Simulation summary

formula	symmetry	case	theory	remark	result
bare Pd(111)	-	surface Pd atom (bonded to 9 Pd, and to Si of the adsorbate; level with the adsorbate-free surface's top heavy atom) beside the adsorbed product of the step SiH4 → SiH3* + H*, coverage 0.95 per nm²	r²SCAN on r²SCAN+rVV10 geometries	the product may have lower forms	ground-state q_Bader(Pd) -0.38 e; atoms-in-molecules (AIM) charge on Pd with the core vacancy present and its charge counted -0.11 e
ZrC	Fm-3m	Pd migration by the interstitial mechanism	r²SCAN	-	Bader charge on Pd at the saddle point -0.37 e; magnetic moment of Pd at the transition state 0 μ_B; transition-state relaxation volume 24.8 Å^3; d_min(Pd-C) at the TS 1.98 Å; d_min(Pd-Zr) at the TS 2.24 Å
WN	Pm-3m	Pd migration by the interstitial mechanism	r²SCAN	-	Bader charge on Pd at the saddle point -0.63 e; magnetic moment of Pd at the transition state 0 μ_B; transition-state relaxation volume 18.3 Å^3; d_min(Pd-W) at the TS 2.37 Å; d_min(Pd-N) at the TS 2.91 Å
TaB2	P6/mmm	palladium diffusing by the vacancy mechanism, substitutional on the Ta site, paired with V_Ta	r²SCAN	-	Bader charge on Pd at the saddle point -0.27 e; magnetic moment of Pd at the transition state 0 μ_B; transition-state relaxation volume 5.4 Å^3; d_min(Pd-B) at the TS 2.13 Å; d_min(Pd-Ta) at the TS 2.66 Å
IrSi	Pnma	Pd_{Ir}	r²SCAN	-	q_Bader(Pd) -0.56 e; magnetic moment on the Pd atom 0 μ_B; relaxation volume ΔV_rel 0.9 Å^3; closest Pd-Si contact 2.44 Å; closest Pd-Ir contact 2.79 Å
single interstitial Pd atom in a-Ti42Si8N50	-	optimized from starting points in the largest free-volume pockets, avg. over sites	r²SCAN	a learned potential made the glass	Bader effective charge of Pd at its stable site, positive for electron loss -0.61 e; volume of the Bader basin of Pd at its resting site 21.2 Å^3; magnetic moment on Pd at its relaxed site 0 μ_B; d_min(Pd–X) at rest, X = any neighbouring atom 2.27 Å